Computed values

regular C–C bond in the near-interface region of SiO₂-covered 4H-SiC polar surfaces (structural model 4), 1.1 Å into the 4H-SiC from interface 1, the Si face, (0001), of 4H-SiC against SiO2, at a site bonded to 1 C + 3 Si by HSE06 (remark: one site in one model; one charge is only metastable; this method missed its lab check) → ε(0/-2) − E_VBM, a-SiO₂ 6.55 eV, depth of the (0/-2) defect level below the conduction band edge of amorphous SiO₂ 0.92 eV, E(-1/-2) − EV in terms of the 4H-SiC valence band edge 3.71 eV, EC − ε(-1/-2) of 4H-SiC -0.58 eV, ε(-1/-2) − E_VBM, a-SiO₂ 6.23 eV, depth of the (-1/-2) defect level below the conduction band edge of amorphous SiO₂ 1.24 eV